Ge4H, ultrathin sheet by LAK -> EA 3.7 eV
LiBeAs in P4/nmm, (001) surface, 12.1 Å film by vdW-DF-C09 -> EA 1.9 eV
bulk Janus 3R-MoSSe, ultrathin sheet, N = 2 layers by PBE+D3(BJ) (remark: doubtful) -> EA 3.6 eV
Pd3P2S8 in P-3m1, ultrathin sheet, 1-layer slab by HSE06@PBE -> EA 4.4 eV